Computed values

BeSe [P63/mmc] by GLLB-SC => calculated smallest direct gap 3.303 eV; vs measured: BeSe (zincblende, F-43m): smallest direct gap 5.5 eV (direct gap at zone centre)
YWN3 [C2/m] by r²SCAN => calculated smallest direct gap 0.998 eV
triclinic C$_{12}$H$_{14}$N$_{4}$O$_{6}$Zn [#2], under 0.5 GPa pressure by LDA => calculated smallest direct gap 2.298 eV
CsScTe2 [Ama2] by r2SCANh => calculated smallest direct gap 2.492 eV
HfGe2SiO8 [Pmmn] by HSE => calculated smallest direct gap 3.954 eV, median optical transition energy E$_{med}$ 12.55 eV
C4H12F4O2Se2Sn2 [P-1] by r2SCAN+D3(BJ)-ATM => calculated smallest direct gap 4.228 eV
double perovskite AgAuCl$_{6}$Cs$_{2}$ [#139], under uniaxial strain of +1.6% in the [001] direction by optB88-vdW => calculated smallest direct gap 0.645 eV
trigonal Ge$_{3}$Si [#156], -1.5% biaxial strain parallel to (0001) by HSEsol => calculated smallest direct gap 0.981 eV
tetragonal CdGeRb$_{2}$Se$_{4}$ [#82], in the K$_{2}$CdGeSe$_{4}$ lattice by evGW0@r2SCAN => calculated smallest direct gap 3.352 eV, median optical transition energy E$_{med}$ 7.142 eV
trigonal Al$_{3}$O$_{14}$SbSi$_{2}$Sr$_{3}$ [#150], -1.5% biaxial strain parallel to (0001) by mBEEF => calculated smallest direct gap 5.210 eV
orthorhombic BaCaCdP$_{2}$ [#36] by r²SCAN => calculated smallest direct gap 1.403 eV
Cd4STe3 [P3m1] by HSE => calculated smallest direct gap 1.140 eV